| compound | space group | functional | MgCd$_{4}$S$_{5}$–MgCd$_{4}$Se$_{5}$ mixing energy (I$\bar{4}$ endmembers as reference) [meV atom⁻¹] |
|---|---|---|---|
| MgCd4Se3S2 | C2 | vdW-DF3-opt2 | 0.391 |
| MgCd4Se4S | P1 | vdW-DF3-opt2 | 0.568 |